Calculated properties

Compound & Symmetry & Theory & Elastic shear modulus [GPa] & E [GPa] \\
\hline
Re4Si2Y & Cmmm, #65 & DFT (r2SCAN) & 107 & 272 \\